Formula, Symmetry, Case, Theory, Softest optical mode frequency at q = 0 (negative if unstable) [1/cm]
Na2Be2O3, P21/c, +3.38% shear strain between [001] and [010], r2SCAN, 97.79
yttrium sesquioxide, R3m, -, r2SCAN, 107.2
YReFe2Si2, Cmmm, -, PET-OMat-S (machine-learned potential), 120.1
Ge3Se2O4, C2, -, MACE-MPA-0 (machine-learned potential), -81.09